DFT results

crystal  space group  system  theory  substitution energy [eV]
ScZrSi  P31m  Al substituting for Si (next to 6 Sc and 3 Zr), 1 in 18  r2SCAN meta-GGA  1.6
Nb6VPd  I4/mmm  W substituting for V, 1 in 4  PET-OMat-S (machine-learned potential)  -0.1
YInZnS₃  Cmcm  Cd substitutional on Zn, 1 in 6  r²SCAN+rVV10  0.6